First-principles data

When NiCu2Pt (P4/mmm) is calculated with r2SCAN, the ρλ figure of merit for basal-plane transport is 6.171 10⁻¹⁶ Ω m² and the ρλ product along [001] is 10.09 10⁻¹⁶ Ω m².

We ran r2SCAN on LaYGeSe (R3m) and found that its ρλ figure of merit for basal-plane transport is 91.27 10⁻¹⁶ Ω m² and its ρλ product along [001] is 107.6 10⁻¹⁶ Ω m².

We ran r2SCAN on BaCuZn2 (R3m) and found that its ρλ figure of merit for basal-plane transport is 11.37 10⁻¹⁶ Ω m² and its ρλ product along [001] is 32.03 10⁻¹⁶ Ω m².

When Ag2NiCu (P4/mmm) is calculated with r2SCAN, the ρλ figure of merit for basal-plane transport is 8.262 10⁻¹⁶ Ω m² and the ρλ product along [001] is 10.12 10⁻¹⁶ Ω m².

We ran PBEsol on YHf2 (R-3m) and found that its ρλ figure of merit for basal-plane transport is 10.89 10⁻¹⁶ Ω m², its ρλ product along [001] is 14.51 10⁻¹⁶ Ω m², its Poisson's ratio (Hill) is 0.284, its longitudinal sound velocity vl (polycrystalline) is 3.539 km s⁻¹, its transverse acoustic velocity vT in polycrystalline form is 1.945 km s⁻¹ and its θD from the mean sound velocity is 223.3 K.

When BaYPt2 (P4/mmm) is calculated with r2SCAN, the ρλ figure of merit for basal-plane transport is 13.50 10⁻¹⁶ Ω m² and the ρλ product along [001] is 24.01 10⁻¹⁶ Ω m².

When BaLa2Cd (P4mm) is calculated with PBEsol, the ρλ figure of merit for basal-plane transport is 12.72 10⁻¹⁶ Ω m², the ρλ product along [001] is 18.25 10⁻¹⁶ Ω m², the Poisson's ratio (Hill) is 0.249, the longitudinal sound velocity vl (polycrystalline) is 2.642 km s⁻¹, the transverse acoustic velocity vT in polycrystalline form is 1.527 km s⁻¹ and the θD from the mean sound velocity is 153.7 K.

When SrAgNiZn (R3m) (on the lattice of SrIrNiZn) is calculated with r2SCAN, the ρλ figure of merit for basal-plane transport is 13.71 10⁻¹⁶ Ω m² and the ρλ product along [001] is 51.76 10⁻¹⁶ Ω m².

We ran PBEsol on LaAu2ZnSi (I-4m2) and found that its ρλ figure of merit for basal-plane transport is 12.80 10⁻¹⁶ Ω m², its ρλ product along [001] is 23.61 10⁻¹⁶ Ω m², its Poisson's ratio (Hill) is 0.371, its longitudinal sound velocity vl (polycrystalline) is 3.848 km s⁻¹, its transverse acoustic velocity vT in polycrystalline form is 1.744 km s⁻¹ and its θD from the mean sound velocity is 216.3 K.

We ran PBEsol on SrNi2B2N (I4/mmm) and found that its ρλ figure of merit for basal-plane transport is 8.847 10⁻¹⁶ Ω m², its Poisson's ratio (Hill) is 0.316, its longitudinal sound velocity vl (polycrystalline) is 6.463 km s⁻¹, its transverse acoustic velocity vT in polycrystalline form is 3.350 km s⁻¹ and its θD from the mean sound velocity is 502.2 K.

We ran PBEsol on Pt (Fm-3m) (+1.5% biaxial strain in the (111) plane) and found that its ρλ figure of merit for basal-plane transport is 3.788 10⁻¹⁶ Ω m², its ρλ product along [001] is 3.158 10⁻¹⁶ Ω m², its strain energy is 6.539 meV atom⁻¹ and its ⟨σ∥⟩ (tension positive) is 4.746 GPa.

We ran PBEsol on SrMg2InZn (I4mm) and found that its ρλ figure of merit for basal-plane transport is 10.13 10⁻¹⁶ Ω m², its ρλ product along [001] is 12.19 10⁻¹⁶ Ω m² and its Poisson's ratio (Hill) is 0.348.

We ran r2SCAN on Ir2RhZn (I-4m2) and found that its ρλ figure of merit for basal-plane transport is 9.921 10⁻¹⁶ Ω m² and its ρλ product along [001] is 13.56 10⁻¹⁶ Ω m².

When TiWNi2Zn2 (P-3m1) is calculated with PBEsol, the ρλ figure of merit for basal-plane transport is 20.49 10⁻¹⁶ Ω m², the ρλ product along [001] is 9.981 10⁻¹⁶ Ω m², the Poisson's ratio (Hill) is 0.306, the longitudinal sound velocity vl (polycrystalline) is 5.404 km s⁻¹, the transverse acoustic velocity vT in polycrystalline form is 2.857 km s⁻¹ and the θD from the mean sound velocity is 406.5 K.

When Ti2TaPd (P4/mmm) is calculated with r2SCAN, the ρλ figure of merit for basal-plane transport is 6.929 10⁻¹⁶ Ω m² and the ρλ product along [001] is 15.74 10⁻¹⁶ Ω m².

When MgZrRuRh (P4mm) is calculated with r2SCAN, the ρλ figure of merit for basal-plane transport is 14.18 10⁻¹⁶ Ω m² and the ρλ product along [001] is 10.71 10⁻¹⁶ Ω m².

When NiAuSn2 (P-3m1) is calculated with r2SCAN+rVV10, the ρλ figure of merit for basal-plane transport is 9.170 10⁻¹⁶ Ω m² and the ρλ product along [001] is 13.96 10⁻¹⁶ Ω m².

We ran WC on bcc Li (+2.4% uniaxial strain along [001]) and found that its ρλ figure of merit for basal-plane transport is 9.633 10⁻¹⁶ Ω m² and its ρλ product along [001] is 9.654 10⁻¹⁶ Ω m².

When NbWMo (P3m1) is calculated with r2SCAN, the ρλ figure of merit for basal-plane transport is 8.029 10⁻¹⁶ Ω m² and the ρλ product along [001] is 7.838 10⁻¹⁶ Ω m².

We ran PBEsol on La2PtPdP2 (P-6m2) and found that its ρλ figure of merit for basal-plane transport is 30.13 10⁻¹⁶ Ω m², its ρλ product along [001] is 82.63 10⁻¹⁶ Ω m², its Poisson's ratio (Hill) is 0.321, its longitudinal sound velocity vl (polycrystalline) is 4.626 km s⁻¹, its transverse acoustic velocity vT in polycrystalline form is 2.376 km s⁻¹ and its θD from the mean sound velocity is 289.5 K.

When Zr3PdZn2 (P4/mmm) is calculated with PBEsol, the ρλ figure of merit for basal-plane transport is 13.49 10⁻¹⁶ Ω m², the ρλ product along [001] is 12.28 10⁻¹⁶ Ω m² and the Poisson's ratio (Hill) is 0.395.

When BaPdAg2 (R-3m) is calculated with r2SCAN, the ρλ figure of merit for basal-plane transport is 14.26 10⁻¹⁶ Ω m² and the ρλ product along [001] is 35.56 10⁻¹⁶ Ω m².

When Ni2SnSb (P-6m2) (+1.2% biaxial strain in the (0001) plane) is calculated with PBEsol, the ρλ figure of merit for basal-plane transport is 7.813 10⁻¹⁶ Ω m², the ρλ product along [001] is 17.44 10⁻¹⁶ Ω m², the strain energy is 2.903 meV atom⁻¹ and the ⟨σ∥⟩ (tension positive) is 2.531 GPa.

When La3ZnCd2 (P4/mmm) is calculated with PBEsol, the ρλ figure of merit for basal-plane transport is 16.08 10⁻¹⁶ Ω m², the ρλ product along [001] is 17.36 10⁻¹⁶ Ω m², the Poisson's ratio (Hill) is 0.310, the longitudinal sound velocity vl (polycrystalline) is 3.354 km s⁻¹, the transverse acoustic velocity vT in polycrystalline form is 1.758 km s⁻¹ and the θD from the mean sound velocity is 194.0 K.